We ran ωB97M-V//ωB97X-D3(BJ) on gaseous IrH(PF3)3 (name: hydridotris(trifluorophosphine)iridium) and found that its Ir 5d character of the orbital vacated on vertical ionization is 79 %, its Ir 6s character of the orbital vacated on vertical ionization is 14 % and its RMS radius of the orbital vacated by vertical ionization is 1.3 Å.
When gaseous Ir(acac) (name: (acetylacetonato)iridium) is calculated with ωB97M-V//ωB97X-D3(BJ), the Ir 5d character of the orbital vacated on vertical ionization is 74 %, the Ir 6s character of the orbital vacated on vertical ionization is 22 % and the RMS radius of the orbital vacated by vertical ionization is 1.3 Å.